Simulation summary

MFM capacitor at 0 V (ferroelectric: Pca21 ZrO2 (111), both electrodes: Si-terminated NiSi2 (111)), 6 cation planes thick, fluorite-type NiSi2 strained to fit the film, abrupt single-domain model, polarization counted from cubic fluorite, planes counted from the interface that the polarization points away from by r²SCAN+rVV10 (remark: not checked against measurements; the electrode is strained by up to 5.6%) → mean cation Bader charge in cation plane 1 2.60 e, mean cation Bader charge in cation plane 2 2.68 e, mean cation Bader charge in cation plane 3 2.68 e, mean cation Bader charge in cation plane 4 2.68 e, mean cation Bader charge in cation plane 5 2.68 e, mean cation Bader charge in cation plane 6 2.51 e
fluorosilicate glass (SiOF) with 7% F (modelled as Si36F8O68), reaction Si-O + NH3 → Si-NH2 + H-O of one molecule with one Si-O bond, lowest found in a search over such bonds by rev-vdW-DF2 on r²SCAN+rVV10 geometries (remark: barely checked against measurements; the glass is a bond-switching model; probably about 0.2 eV too low, to judge by coupled cluster on molecules) → transition-state energy (relative to the free gas and the empty glass) 0.28 eV
gaseous BF3⁺, doublet, cation of: boron trifluoride by ωB97X-D3(BJ) → zero-point energy 0.283 eV
gas-phase reaction InF2(OH) → InF2 + OH by ωB97M-V//PBE0-D3(BJ) (remark: not checked against measurements) → bond dissociation enthalpy at 298 K 334.4 kJ/mol, Gibbs energy of reaction at 298 K and 1 bar 292 kJ/mol, Gibbs energy of reaction at 500 K and 1 bar 262 kJ/mol, Gibbs energy of reaction at 700 K and 1 bar 233 kJ/mol
bare Ru(0001), Cl atom (bonded to 3 Ru of the surface; one of 3 alike) of reacted MoOCl4 (split into ClMoO (on Ru) and 3 × Cl (on Ru)), coverage 0.99 per nm² by r²SCAN on r²SCAN+rVV10 geometries (remark: other products may be lower) → Bader charge of Cl (ground state) -0.45 e, Bader charge of Cl (with the core hole, counting its charge) -0.01 e, adsorbate's gain of Bader electrons with the core hole (which overstates the charge transfer) 0.65, range of the initial-state Cl 2p3/2 shifts over the like atoms (highest less lowest) 0.22 eV
N on O's site in amorphous In-Ga-Zn oxide (In:Ga:Zn = 1:2:1), at an O site originally bonded to Zn at 1.87 Å, Zn at 1.91 Å, In at 1.99 Å by DD-PBE0 (remark: a learned potential made the glass; not checked against measurements, and a related check on crystals missed; a single hole may be bound too weakly; one site in one model; includes a lasting rearrangement of the glass) → transition level below conduction band (+1/0) 1.53 eV, transition level below conduction band (0/-1) 1.15 eV, transition level above valence band (+1/0) 2.41 eV, transition level above valence band (0/-1) 2.79 eV
6-atom Pt cluster on TiN(111) capped by 1 ML NH occupying the N sites of the following layer, lowest total energy among the structures sampled, no cluster-surface reaction by r²SCAN+rVV10 (remark: this method missed its lab check; a larger cell may hold a lower, longer shape; rests on an intact structure that is metastable against reacting with the surface; an idealized termination) → binding energy per atom against isolated adatoms (positive if bound) 1.74 eV, energy to detach one atom as an isolated adatom 2.35 eV, energy to split into adsorbed clusters of 4 and 2 atoms 3.11 eV, energy to split into adsorbed clusters of 3 and 3 atoms 2.82 eV
CoSi2(111) (bare, Si-Co-Si termination), C atom (bonded to O and 2 C, and to Si of the surface) of intact adsorbed hexafluoroacetylacetone (enol), coverage = 0.91/nm2 by r²SCAN on r²SCAN+rVV10 geometries → Bader charge of C (ground state) 0.09 e, Bader charge of C (with the core hole, counting its charge) -0.70 e, adsorbate's gain of Bader electrons with the core hole (which overstates the charge transfer) 0.65
Al(C2H5)3/NiAl(110) adsorption system (Al/Ni-terminated, 6.4 CO/nm² preadsorbed), A = 0.94 nm² by rev-vdW-DF2 → net Bader charge on the adsorbate 0.11 e, work function change on adsorption -0.18 eV, highest harmonic wavenumber of the adsorbate 2997 cm-1
2H-S2W, H_i center, 2H polytype, at the measured lattice, charge -1, atom: S with 3 W at 2.37 to 2.40 Å, 4.4 Å from the defect by HSE06 ΔSCF on r²SCAN geometries (remark: such values missed their lab check, which had only other elements) → core-level S 2p binding-energy shift (relative to the perfect crystal) -0.49 eV
amorphous 1:1:4 indium-gallium-zinc oxide, O atom (bonded to 1 In and 3 Zn; 2.84 Å from the defect) at interstitial H (charge +1; as a hydroxyl; nearest metals Zn at 2.5 Å, Zn at 2.5 Å, In at 2.6 Å, Zn at 2.7 Å and In at 2.7 Å) by r2SCAN (remark: such values missed their lab check; a learned potential made the glass; includes a lasting rearrangement of the glass; the sign means little, as η is near 1) → quadrupole coupling C_Q of ¹⁷O -2.86 MHz, field-gradient asymmetry η 0.98
V_O defect in the TaC(001)–m-HfO2(001)–TaC(001) sandwich, within the monoclinic HfO2 layer, d = 9.0 Å from the electrode's outermost plane, interface 1, 3 Hf neighbours, 7.5×10¹³ cm^-2 by r2SCAN (remark: one site in one model) → charge state at the electrode's Fermi level 0.00 e, number of Bader electrons that the electrode gains from the defect -0.01, shortest distance across the vacancy, Hf-Hf 3.32 Å
cubic Nb (space group Im-3m, no. 229), free-standing (110) slab, 1.88 nm thick,, 8-atomic-layer film with current flowing along [001] at 300 K by r2SCAN (remark: not checked against measurements) → ballistic conductance per width (Fermi level shifted by -0.2 eV) 44.1 G₀/nm, ballistic conductance per width (Fermi level shifted by -0.1 eV) 40.9 G₀/nm, ballistic conductance per width (Fermi level shifted by +0.1 eV) 39.2 G₀/nm, ballistic conductance per width (Fermi level shifted by +0.2 eV) 36.7 G₀/nm
Ga-Zn-O in the amorphous phase (Ga:Zn at. ratio 2:1), O atom (bonded to 2 Ga and 1 Zn; 3.95 Å from the defect) at an O vacancy (charge +2; the missing O was bonded to 2 Ga and 1 Zn; nearest metals Zn at 2.6 Å, Ga at 2.9 Å, Ga at 3.0 Å, Ga at 3.1 Å and Ga at 3.2 Å) by r2SCAN (remark: not checked against measurements; a learned potential made the glass; without the cell's charged background, about 0.2 eV higher per unit of positive charge; with the core hole its sign may differ) → initial-state O 1s binding-energy shift (relative to its element's mean in the defect-free film) -0.05 eV, initial-state O 1s binding-energy shift (relative to the same atom without the defect) -0.02 eV
H interstitial near where pseudomorphic Al0.25Ga0.75N meets the (0001) face of GaN, 5.2 Å into the Al0.25Ga0.75N from interface 2, the N face, (000-1), of GaN against Al0.25Ga0.75N, bonded to 1 Ga + 1 N at charge +1, bonded to 3 Ga at charge -1 by HSE06 (remark: one site in one model; this method missed its lab check; includes rebonding) → mass-weighted displacement ΔQ between the charge states (+1/-1) 7.7 amu^½ Å
excess Cu atom in non-crystalline La2O3, charge q = -1, EF − E_VBM = Eg/2, mean of the per-cell minimum-energy sites by r²SCAN+rVV10 on r²SCAN geometries (remark: not checked against measurements; a learned potential made the glass; the glass settled further in some cells) → solution energy (against bulk Cu) 2.02 eV, solution energy (against a free Cu atom) -2.12 eV
the reaction Al(C2H5)(MeCp)* → Al(MeCp)* + C2H5* on Al/Sc-terminated Al3Sc(111) by r²SCAN+rVV10//rev-vdW-DF2 (remark: the same calculation in rev-vdW-DF2 missed its lab check) → activation barrier from the adsorbed reactant 0.55 eV
GaN(0001) with H background coverage around the reaction site, reaction NH2* + H* → NH3(g) (recombinative desorption) at two neighbouring top atoms (B-NH2 and Ga-H), 75% H coverage of the top-layer atoms, lateral cell area 1.05 nm² by RPBE//r²SCAN+rVV10 (remark: not checked against measurements; the reference surface relaxed to a lower form) → reaction energy (to the separated products) 1.23 eV, reaction energy (to the adsorbed products, before desorption) 0.74 eV, desorption energy of the gaseous product 0.49 eV
freestanding (101)-oriented rutile TiO2 (P42/mnm) film 6 cation layers thick, 2×1 in-plane cell, uptake of 5 HF per face per 50 Å² by one-shot HSE06 on r²SCAN+rVV10 orbitals and geometries (remark: not checked against measurements; these methods wrongly put other TiO2 phases below rutile) → energy relative to the bulk rutile (P42/mnm) phase and free HF at 0 K -269.8 meV per cation
fcc Cu, In_Cu center by RPBE (remark: the same calculation in PBEsol missed its lab check) → isotropic principal value of the elastic dipole (positive if it expands the crystal) 8.2 eV
gas-phase atomization of SF to S + F by r²SCAN-D4//ωB97X-D3(BJ) (remark: not checked against measurements) → bond dissociation energy at 0 K 3.72 eV
hexagonal aluminum boride AlB2 (space group P6/mmm, no. 191) by RPBE (remark: not checked against measurements) → ballistic conductance per area (across the (0001) plane) 1.02 ×10¹⁵ S/m², ballistic conductance per area (across the (10-10) plane) 0.761 ×10¹⁵ S/m², ballistic conductance per area (across the (11-20) plane) 0.724 ×10¹⁵ S/m², ballistic conductance per area (across the (10-11) plane) 0.837 ×10¹⁵ S/m², ballistic conductance per area (mean over all planes) 0.834 ×10¹⁵ S/m²
α-quartz O2Si, Se_O center, charge -1, spin 1/2, about C1 symmetry, nucleus: O with 2 Si at 1.60 to 1.61 Å, 3.47 Å from the atom with the most spin by HSE06 (remark: this charge is never the stable one) → net p spin on the atom (in its PAW sphere) 0.003 electrons
Ir(111) slab with a p(2×2) array of O adatoms in threefold fcc positions (¼ monolayer), O atom (bonded to H and O; donating an H bond to O) of intact adsorbed H2O2, coverage = 0.98/nm2 by RPBE ΔSCF on r²SCAN+rVV10 geometries (remark: not checked against measurements; at best metastable, as a reacted form is lower) → core-level O 1s binding-energy shift (relative to O bonded to H and O in gaseous H2O2, after adding the adsorbate-free surface's work function) -3.78 eV